Crystal	Case	Functional	Remark	Adsorption energy of the intact molecule, negative when bound [eV]
amorphous SiO₂ with 4.1 OH/nm²	(benzene)(1,3-cyclohexadiene)ruthenium adsorbed on a full inhibitor layer of bis(dimethylamino)dimethylsilane (bound by SiMe2(NMe2)2 + H* → SiC4H12N* + C2H7N; 2.1 per nm²), 1.45 nm² cell	HSE06-D3(BJ)//r2SCAN+rVV10	not checked against measurements; one patch of a glass that a learned potential made; the slab has a lower form	-0.79